Co2GaGe2 (No. 164) / r²SCAN / ħω_p (intraband, unscreened) 3.99 eV / lowest principal unscreened plasma frequency 3.10 eV / first (lowest) plasmon energy 19.42 eV / absorptance averaged over the solar spectrum in the opaque limit 49 % / VLT (10 nm film) 27 % / spectral width of the indefinite-permittivity range 0.00 eV
Ag2Au4Ga (No. 12) / r²SCAN / ħω_p (intraband, unscreened) 6.52 eV / lowest principal unscreened plasma frequency 5.56 eV / plasmonic quality factor −ε_1/ε_2 at 633 nm 1.4 / absorptance averaged over the solar spectrum in the opaque limit 24 % / VLT (10 nm film) 32 % / spectral width of the indefinite-permittivity range 0.00 eV
Fe4RhPd (F-43m) / r²SCAN / ħω_p (intraband, unscreened) 4.91 eV / first (lowest) plasmon energy 9.05 eV / absorptance averaged over the solar spectrum in the opaque limit 40 % / VLT (10 nm film) 18 % / interband ε_2 averaged over 800–2500 nm 30
Zr5Si3 (No. 140) / r²SCAN / ħω_p (intraband, unscreened) 2.65 eV / lowest principal unscreened plasma frequency 1.91 eV / first (lowest) plasmon energy 17.47 eV / absorptance averaged over the solar spectrum in the opaque limit 46 % / VLT (10 nm film) 30 % / spectral width of the indefinite-permittivity range 0.00 eV
Zr2AgZn2 (P4/mbm) / r²SCAN / ħω_p (intraband, unscreened) 2.85 eV / lowest principal unscreened plasma frequency 2.36 eV / first (lowest) plasmon energy 14.68 eV / plasmonic quality factor −ε_1/ε_2 at 633 nm 0.19 / absorptance averaged over the solar spectrum in the opaque limit 43 % / VLT (10 nm film) 26 %
Cu2Zn6Al (C2/m) / r²SCAN / ħω_p (intraband, unscreened) 7.91 eV / lowest principal unscreened plasma frequency 7.48 eV / first (lowest) plasmon energy 13.01 eV / plasmonic quality factor −ε_1/ε_2 at 633 nm 0.55 / absorptance averaged over the solar spectrum in the opaque limit 25 % / VLT (10 nm film) 16 %
Ca3Mg2Pd3 (P63/mcm) / r²SCAN / ħω_p (intraband, unscreened) 3.46 eV / lowest principal unscreened plasma frequency 3.22 eV / first (lowest) plasmon energy 8.18 eV / plasmonic quality factor −ε_1/ε_2 at 633 nm 1.5 / absorptance averaged over the solar spectrum in the opaque limit 30 % / VLT (10 nm film) 50 %
MgPtAu2 (No. 119) / r²SCAN / ħω_p (intraband, unscreened) 6.50 eV / lowest principal unscreened plasma frequency 5.75 eV / plasmonic quality factor −ε_1/ε_2 at 633 nm 0.41 / absorptance averaged over the solar spectrum in the opaque limit 36 % / VLT (10 nm film) 28 % / spectral width of the indefinite-permittivity range 0.00 eV
Mg2Pd3Si (No. 65) / r²SCAN / ħω_p (intraband, unscreened) 6.25 eV / lowest principal unscreened plasma frequency 6.01 eV / first (lowest) plasmon energy 16.20 eV / plasmonic quality factor −ε_1/ε_2 at 633 nm 1.4 / absorptance averaged over the solar spectrum in the opaque limit 30 % / VLT (10 nm film) 53 %
YScCuZn (No. 216) / r²SCAN / ħω_p (intraband, unscreened) 4.56 eV / first (lowest) plasmon energy 12.63 eV / plasmonic quality factor −ε_1/ε_2 at 633 nm 0.30 / absorptance averaged over the solar spectrum in the opaque limit 46 % / VLT (10 nm film) 45 % / interband ε_2 averaged over 800–2500 nm 21
Nb2Si (Pnma) / r²SCAN / ħω_p (intraband, unscreened) 3.41 eV / lowest principal unscreened plasma frequency 2.96 eV / first (lowest) plasmon energy 20.38 eV / absorptance averaged over the solar spectrum in the opaque limit 42 % / VLT (10 nm film) 19 % / spectral width of the indefinite-permittivity range 0.00 eV
La2PdAu (No. 26) / r²SCAN / ħω_p (intraband, unscreened) 2.94 eV / lowest principal unscreened plasma frequency 2.75 eV / first (lowest) plasmon energy 11.14 eV / plasmonic quality factor −ε_1/ε_2 at 633 nm 0.14 / absorptance averaged over the solar spectrum in the opaque limit 43 % / VLT (10 nm film) 33 %
Y3Rh2B2N3 (I4/mmm) / r²SCAN / ħω_p (intraband, unscreened) 3.09 eV / lowest principal unscreened plasma frequency 2.74 eV / first (lowest) plasmon energy 12.31 eV / absorptance averaged over the solar spectrum in the opaque limit 57 % / VLT (10 nm film) 49 % / spectral width of the indefinite-permittivity range 0.00 eV
TiNb2Au (No. 123) / r²SCAN / ħω_p (intraband, unscreened) 5.20 eV / lowest principal unscreened plasma frequency 4.12 eV / first (lowest) plasmon energy 14.38 eV / plasmonic quality factor −ε_1/ε_2 at 633 nm 0.34 / absorptance averaged over the solar spectrum in the opaque limit 33 % / VLT (10 nm film) 19 %
RuPt (No. 59) / r²SCAN / ħω_p (intraband, unscreened) 7.12 eV / lowest principal unscreened plasma frequency 5.60 eV / plasmonic quality factor −ε_1/ε_2 at 633 nm 0.90 / absorptance averaged over the solar spectrum in the opaque limit 20 % / VLT (10 nm film) 9 % / spectral width of the indefinite-permittivity range 0.00 eV
Ta2WCr (No. 225) / r²SCAN / ħω_p (intraband, unscreened) 5.90 eV / first (lowest) plasmon energy 22.86 eV / absorptance averaged over the solar spectrum in the opaque limit 39 % / VLT (10 nm film) 20 % / interband ε_2 averaged over 800–2500 nm 34
Rh4SnSb3 (No. 6) / r²SCAN / ħω_p (intraband, unscreened) 3.22 eV / lowest principal unscreened plasma frequency 2.67 eV / first (lowest) plasmon energy 18.32 eV / absorptance averaged over the solar spectrum in the opaque limit 50 % / VLT (10 nm film) 24 % / spectral width of the indefinite-permittivity range 0.00 eV
Ti4CrMn5 (No. 123) / r²SCAN / ħω_p (intraband, unscreened) 4.45 eV / lowest principal unscreened plasma frequency 4.00 eV / first (lowest) plasmon energy 16.01 eV / absorptance averaged over the solar spectrum in the opaque limit 44 % / VLT (10 nm film) 29 % / spectral width of the indefinite-permittivity range 0.00 eV
Ca3Au4Zn4 (No. 71) / r²SCAN / ħω_p (intraband, unscreened) 4.38 eV / lowest principal unscreened plasma frequency 3.84 eV / first (lowest) plasmon energy 4.18 eV / extent of the optically clear region above the plasmon energy 0.00 eV / plasmonic quality factor −ε_1/ε_2 at 633 nm 1.2 / absorptance averaged over the solar spectrum in the opaque limit 27 %
Ti4AuSi4 (No. 12) / r²SCAN / ħω_p (intraband, unscreened) 2.76 eV / lowest principal unscreened plasma frequency 2.54 eV / first (lowest) plasmon energy 18.10 eV / absorptance averaged over the solar spectrum in the opaque limit 46 % / VLT (10 nm film) 26 % / spectral width of the indefinite-permittivity range 0.00 eV
CaLa2Ga6 (P6/mmm) / r²SCAN / ħω_p (intraband, unscreened) 3.13 eV / first (lowest) plasmon energy 13.09 eV / absorptance averaged over the solar spectrum in the opaque limit 50 % / VLT (10 nm film) 33 % / spectral width of the indefinite-permittivity range 0.00 eV / interband ε_2 averaged over 800–2500 nm 23
La8CoNi2Ir (No. 10) / r²SCAN / ħω_p (intraband, unscreened) 2.37 eV / lowest principal unscreened plasma frequency 2.02 eV / first (lowest) plasmon energy 9.90 eV / plasmonic quality factor −ε_1/ε_2 at 633 nm 0.08 / absorptance averaged over the solar spectrum in the opaque limit 44 % / VLT (10 nm film) 29 %
HoAu (Pm-3m) / r²SCAN / ħω_p (intraband, unscreened) 5.69 eV / first (lowest) plasmon energy 11.61 eV / plasmonic quality factor −ε_1/ε_2 at 633 nm 0.96 / absorptance averaged over the solar spectrum in the opaque limit 36 % / VLT (10 nm film) 54 % / interband ε_2 averaged over 800–2500 nm 30
TiNbMoCo (No. 216) / r²SCAN / ħω_p (intraband, unscreened) 3.95 eV / lowest principal unscreened plasma frequency 3.89 eV / first (lowest) plasmon energy 15.09 eV / absorptance averaged over the solar spectrum in the opaque limit 36 % / VLT (10 nm film) 9 % / interband ε_2 averaged over 800–2500 nm 52
In2TiTa2Se6 (No. 12) / r2SCAN+rVV10 / ħω_p (intraband, unscreened) 2.11 eV / lowest principal unscreened plasma frequency 1.28 eV / first (lowest) plasmon energy 18.57 eV / absorptance averaged over the solar spectrum in the opaque limit 60 % / VLT (10 nm film) 46 % / spectral width of the indefinite-permittivity range 0.07 eV
FePdPtAu (No. 99) / r²SCAN / ħω_p (intraband, unscreened) 6.08 eV / lowest principal unscreened plasma frequency 5.94 eV / plasmonic quality factor −ε_1/ε_2 at 633 nm 0.26 / absorptance averaged over the solar spectrum in the opaque limit 34 % / VLT (10 nm film) 19 % / spectral width of the indefinite-permittivity range 0.00 eV
Ni2IrInB (P4/mmm) / r²SCAN / ħω_p (intraband, unscreened) 4.06 eV / lowest principal unscreened plasma frequency 3.86 eV / first (lowest) plasmon energy 15.28 eV / plasmonic quality factor −ε_1/ε_2 at 633 nm 0.10 / absorptance averaged over the solar spectrum in the opaque limit 47 % / VLT (10 nm film) 30 %
LiPdCd2 (Fm-3m) / r²SCAN / ħω_p (intraband, unscreened) 8.03 eV / first (lowest) plasmon energy 10.36 eV / plasmonic quality factor −ε_1/ε_2 at 633 nm 4.5 / absorptance averaged over the solar spectrum in the opaque limit 19 % / VLT (10 nm film) 60 % / interband ε_2 averaged over 800–2500 nm 16
ScCu6Si2 (No. 123) / r²SCAN / ħω_p (intraband, unscreened) 5.75 eV / lowest principal unscreened plasma frequency 5.55 eV / first (lowest) plasmon energy 16.54 eV / plasmonic quality factor −ε_1/ε_2 at 633 nm 0.67 / absorptance averaged over the solar spectrum in the opaque limit 34 % / VLT (10 nm film) 39 %
LaWMoSi2C (No. 47) / r²SCAN / ħω_p (intraband, unscreened) 3.91 eV / lowest principal unscreened plasma frequency 3.47 eV / first (lowest) plasmon energy 16.53 eV / absorptance averaged over the solar spectrum in the opaque limit 47 % / VLT (10 nm film) 23 % / spectral width of the indefinite-permittivity range 0.00 eV
MnFe2 (No. 139) / r²SCAN / ħω_p (intraband, unscreened) 2.60 eV / lowest principal unscreened plasma frequency 1.36 eV / first (lowest) plasmon energy 15.33 eV / plasmonic quality factor −ε_1/ε_2 at 633 nm 0.20 / absorptance averaged over the solar spectrum in the opaque limit 35 % / VLT (10 nm film) 16 %
Fe7Al4Ge6 (No. 229) / r²SCAN / ħω_p (intraband, unscreened) 2.18 eV / first (lowest) plasmon energy 18.96 eV / absorptance averaged over the solar spectrum in the opaque limit 46 % / VLT (10 nm film) 17 % / interband ε_2 averaged over 800–2500 nm 29